First-principles data

| Crystal | Space group | Case | Functional | Remark | Binding energy (positive for attraction) [eV] |
|---|---|---|---|---|---|
| Mo | Im-3m | Ru-O pair (Ru on Mo's site and interstitial O), 108-site supercell, 2.95 Å apart, sharing 2 host neighbours, O beside 4 Mo | r2SCAN meta-GGA | not checked against measurements; the interaction reaches far, so further shells and periodic images may matter | 0.178 |